First-principles data

According to PBEsol on r2SCAN+rVV10 geometries, an isolated slab with 6 metal-atom layers built from bulk P21/c Hf₀.₅Zr₀.₅O₂ in the (1̄11) orientation (alternating Hf and Zr planes, bare slab, 2 Sm replacing Hf plus 1 O vacancy per 44 Å² in-plane cell, dopants one cation layer below the surface) (remark: not checked against measurements; includes a move of the O vacancy to the surface) has an E_sol(Sm), bixbyite Sm₂O₃ consumed, monoclinic HfO₂ released of 0.240 eV per Sm and a doping-induced change in the vacuum level difference (dopant-side surface minus opposite surface) of -0.24 eV.